DFT results

ScCoAl₂ in P4/mmm
functional: PBEsol+SOC
remark: doubtful: it includes the strain energy of another functional's geometry
energy of mixing from ScAl and CoAl in the Pm-3m structure: 200.8 meV/atom